Simulation summary

r2SCAN+rVV10 predicts that the reaction MeOH → OMe* + H* (dissociative adsorption) on bare β-Si3N4(0001) (slab area 1.50 nm² per cell) has a H–N interatomic distance for the new bond in the product structure of 1.02 Å and an O–Si interatomic distance for the new bond in the product structure of 1.63 Å.

r2SCAN+rVV10 gives the reaction Hacac → C5H7O2* + H* (by C-H scission, with the H going to the surface's N; Hacac = acetylacetone (enol)) on pristine TiN(100) (simulation cell cross-section 1.16 nm²) an interatomic distance across the newly formed H–N bond in the relaxed product of 1.02 Å.